Calculated properties

1. WMoTe4 (space group Pmmn), sheet, 2 layers: optB88-vdW energy of cleavage 0.4 J/m2
2. cuprite-type silver oxide (space group Pn-3m, no. 224), neutral oxygen vacancy, 48-atom cell: optB88-vdW calculated maximum bandgap in the neighbourhood of the Fermi energy 0.648 eV, calculated highest occupied to lowest unoccupied eigenvalue gap 0.648 eV [measured: undoped Ag2O (Pn-3m): band gap 1.4 eV (direct, approximate)]